Calculated properties

[r2SCAN+rVV10] single Cr adatom on free-standing graphene with a divacancy whose reconstruction gives three five-membered and three seven-membered rings (remark: not checked against measurements; assumes that the spin changes freely): barrier to pass through the sheet from where it lands = 3.26 eV
[HSE06+rVV10 on r2SCAN+rVV10 geometries] Ni adatom on free-standing single-layer 1H-MoS2 with a 21.8° tilt boundary of 5- and 7-fold rings containing S-S bonds (remark: not checked against measurements; a trap on the path costs more to leave; leaving the opening costs more): barrier to pass through the sheet from where it lands = 0.36 eV
[HSE06+rVV10 on r2SCAN+rVV10 geometries] one Cu atom on free-standing monolayer 1T-TiS2 with one S vacancy in the upper face (remark: not checked against measurements; assumes that the spin changes freely): barrier to pass through the sheet from where it lands (from above) = 1.05 eV, barrier to pass through the sheet from where it lands (from below) = 1.34 eV
[r2SCAN+rVV10] one Y atom on free-standing monolayer graphene with three missing atoms forming a trivacancy (remark: not checked against measurements; leaving the opening costs more): barrier to pass through the sheet from where it lands = 0.68 eV
[RPBE on r2SCAN+rVV10 geometries] one In atom on a substrate-free 1T-HfSe2 single layer with an isolated Se vacancy in the upper atomic plane of Se (remark: not checked against measurements; assumes that the spin changes freely): barrier to pass through the sheet from where it lands (from above) = 2.98 eV, barrier to pass through the sheet from where it lands (from below) = 2.89 eV
[RPBE on r2SCAN+rVV10 geometries] one Li atom on free-standing monolayer 1H-WS2 with two S vacancies, one in each face and as close as they can be (remark: not checked against measurements; the path crosses beside the opening): barrier to pass through the sheet from where it lands = 5.08 eV
[rev-vdW-DF2 on r2SCAN+rVV10 geometries] single Ti atom on suspended graphene with a hexavacancy (one C6 ring missing) whose 6 rim atoms are each saturated with one F (remark: not checked against measurements; a trap on the path costs more to leave): barrier to pass through the sheet from where it lands = 0.44 eV
[r2SCAN+rVV10] one Nb atom on a free-standing 1H-MoS2 sheet missing one complete MoS_6 trigonal prism (remark: not checked against measurements; the empty opening is metastable; leaving the opening costs more): barrier to pass through the sheet from where it lands = 0.63 eV
[r2SCAN+rVV10] one Y atom on free-standing pristine monolayer 1T-PtS2 (remark: not checked against measurements; a trap on the path costs more to leave): barrier to pass through the sheet from where it lands = 1.54 eV
[RPBE on r2SCAN+rVV10 geometries] single Li adatom on a free-standing pristine 1H-MoS2 monolayer (remark: not checked against measurements): barrier to pass through the sheet from where it lands = 4.32 eV
[r2SCAN+rVV10 on rev-vdW-DF2 geometries] single Bi atom on unsupported 1H-phase TaS2 monolayer with one Ta atom removed (remark: not checked against measurements; leaving the opening costs more; noisy, as this method makes the sheet falsely magnetic): barrier to pass through the sheet from where it lands = 1.18 eV
[r2SCAN+rVV10] one K atom on free-standing pristine graphene (remark: not checked against measurements; assumes that the spin changes freely): barrier to pass through the sheet from where it lands = 16.15 eV
[rev-vdW-DF2 on r2SCAN+rVV10 geometries] Sb single atom on pristine 1T-phase HfSe2 monolayer, free-standing (remark: not checked against measurements; may not be converged): barrier to pass through the sheet from where it lands = 2.36 eV
[HSE06+rVV10 on r2SCAN+rVV10 geometries] 1T-PtS2 monolayer, free-standing, with adjacent upper-face and lower-face S vacancies at minimum separation and one Mo atom (remark: not checked against measurements; the empty opening is metastable; a trap on the path costs more to leave; assumes that the spin changes freely; leaving the opening costs more): barrier to pass through the sheet from where it lands = 1.15 eV
[HSE06+rVV10 on r2SCAN+rVV10 geometries] one Ti atom on unsupported monolayer h-BN with a hole formed by removing one N and its three neighbours, its 6 rim atoms replaced with O (remark: not checked against measurements): barrier to pass through the sheet from where it lands = 0.02 eV
[RPBE on r2SCAN+rVV10 geometries] single Sr atom on freestanding 1H-MoS2 monolayer with an S divacancy formed by removing the top and bottom S atoms of one column (remark: not checked against measurements): barrier to pass through the sheet from where it lands = 7.37 eV
[r2SCAN+rVV10] single Rh atom on freestanding monolayer h-BN with a tetravacancy (one B and its three nearest neighbours missing) (remark: not checked against measurements; the atom falls into the opening, which then holds it; a hop in from further out wasn't calculated; leaving the opening costs more): barrier to pass through the sheet from where it lands = 0.00 eV
[r2SCAN+rVV10] Mn adatom on a free-standing 1H-WSe2 monolayer with a nearest-neighbour Se divacancy in the top layer (remark: not checked against measurements): barrier to pass through the sheet from where it lands (from above) = 3.23 eV, barrier to pass through the sheet from where it lands (from below) = 1.01 eV
[rev-vdW-DF2 on r2SCAN+rVV10 geometries] Sn adatom on a free-standing 1H-WSe2 monolayer with a nearest-neighbour Se divacancy in the top layer (remark: not checked against measurements): barrier to pass through the sheet from where it lands (from above) = 5.00 eV, barrier to pass through the sheet from where it lands (from below) = 2.87 eV
[rev-vdW-DF2 on r2SCAN+rVV10 geometries] isolated Pd atom on free-standing Stone-Wales-defected graphene (remark: not checked against measurements; the highest hop lies on one face, not in the crossing; assumes that the spin changes freely): barrier to pass through the sheet from where it lands = 4.66 eV
[r2SCAN+rVV10] single Ti atom on unsupported 1H-phase MoS2 monolayer with one Mo atom removed (remark: not checked against measurements; the atom falls into the opening, which then holds it; leaving the opening costs more): barrier to pass through the sheet from where it lands = 0.00 eV
[RPBE on r2SCAN+rVV10 geometries] single Sb adatom on a free-standing pristine 1H-WS2 monolayer (remark: not checked against measurements; assumes that the spin changes freely): barrier to pass through the sheet from where it lands = 8.48 eV
[RPBE on r2SCAN+rVV10 geometries] single W adatom on freestanding monolayer graphene with a divacancy edged by 4 alternating N and O dopants (remark: not checked against measurements; a trap on the path costs more to leave; assumes that the spin changes freely; leaving the opening costs more): barrier to pass through the sheet from where it lands = 2.58 eV
[HSE06+rVV10 on r2SCAN+rVV10 geometries] one Ni atom on unsupported monolayer h-BN with a hole formed by removing one N and its three neighbours, its 6 rim atoms replaced with O (remark: not checked against measurements): barrier to pass through the sheet from where it lands = 0.45 eV